First-principles data

r2SCAN gives ordered AlP0.4As0.6 [No. 44] (on the lattice of Ga5P2As3) a mean distance to the nearest neighbour of 2.393 Å and a mean distance from the Al site to its 4 nearest neighbours of 2.417 Å.
PBEsol predicts that a free-standing 2D crystal of NbWTe4 has a mean distance to the nearest neighbour of 2.725 Å, a height between the outermost atoms of 3.828 Å, a lattice constant a of 3.528 Å, a lattice constant b of 6.115 Å and a mean distance from the Te site to its 3 nearest neighbours of 2.748 Å.
PBEsol predicts that Cu2ZnGeSe4 [I-42m] (on the lattice of Cu2ZnGeS4) has a mean distance to the nearest neighbour of 2.261 Å and a mean distance from the Se site to its 4 nearest neighbours of 2.279 Å.
PBE predicts that C15b ZrNi5 (-2.4% biaxial strain in the (111) plane, other dimensions held) has a mean distance to the nearest neighbour of 2.442 Å, a shortest distance from Ni to its first shell of neighbours of 2.297 Å and a longest distance from Ni to its first shell of neighbours of 2.898 Å.
PBE+D3(BJ) predicts that ordered SnS1.75Se0.25 [No. 8] (+3% biaxial strain in the (100) plane, other dimensions held) has a mean distance to the nearest neighbour of 2.622 Å, a shortest distance from Se to its first shell of neighbours of 2.726 Å and a longest distance from Se to its first shell of neighbours of 2.736 Å.
PBEsol predicts that AgAl7 [No. 47] (on the lattice of CuAl7) has a mean distance to the nearest neighbour of 2.782 Å and a mean distance from the Ag site to its 12 nearest neighbours of 2.804 Å.
PBE predicts that InScO3 [No. 155] (on the lattice of InGaO3) has a mean distance to the nearest neighbour of 2.061 Å and a mean distance from the Sc site to its 6 nearest neighbours of 2.097 Å.
PBE predicts that ordered Ge1.5Si1.5N4 [No. 146] (+1.5% uniaxial strain along [0001], other dimensions held) has a mean distance to the nearest neighbour of 1.780 Å, a shortest distance from Si to its first shell of neighbours of 1.750 Å and a longest distance from Si to its first shell of neighbours of 1.802 Å.
PBEsol gives B2 TiRu [Pm-3m] (+1.6% biaxial strain in the (110) plane, other dimensions held) a mean distance to the nearest neighbour of 2.652 Å, a shortest distance from Ti to its first shell of neighbours of 2.652 Å and a longest distance from Ti to its first shell of neighbours of 2.680 Å.
PBEsol predicts that a sheet of Mo3S5Te (+1% biaxial strain in its plane) has a mean distance to the nearest neighbour of 2.432 Å, a height between the outermost atoms of 3.474 Å, a shortest distance from Te to its first shell of neighbours of 2.703 Å and a longest distance from Te to its first shell of neighbours of 2.703 Å.
PBEsol gives TiCoSi [No. 189] (-4.5% biaxial strain in the (0001) plane, other dimensions held) a mean distance to the nearest neighbour of 2.313 Å, a shortest distance from Co to its first shell of neighbours of 2.208 Å and a longest distance from Co to its first shell of neighbours of 2.857 Å.
PBEsol gives RuCoPtNi [No. 47] (on the lattice of FeCoPtNi) a mean distance to the nearest neighbour of 2.544 Å and a mean distance from the Ru site to its 12 nearest neighbours of 2.564 Å.
PBEsol predicts that Bi2ScFeO6 [No. 146] (+3% biaxial strain in the (11-20) plane, other dimensions held) has a mean distance to the nearest neighbour of 2.054 Å, a shortest distance from Sc to its first shell of neighbours of 2.047 Å and a longest distance from Sc to its first shell of neighbours of 2.252 Å.
PBEsol predicts that GeSi5 [No. 156] (on the lattice of SnSi5) has a mean distance to the nearest neighbour of 2.424 Å and a mean distance from the Ge site to its 4 nearest neighbours of 2.451 Å.
PBEsol gives magnesium selenate (MgSeO4) [No. 63] (on the lattice of MgSO4) a mean distance to the nearest neighbour of 1.706 Å and a mean distance from the Se site to its 4 nearest neighbours of 1.650 Å.
PBE predicts that Cd7S6Se [R3m] (-1.5% biaxial strain in the (0001) plane, other dimensions held) has a mean distance to the nearest neighbour of 2.552 Å, a shortest distance from Cd to its first shell of neighbours of 2.540 Å and a longest distance from Cd to its first shell of neighbours of 2.654 Å.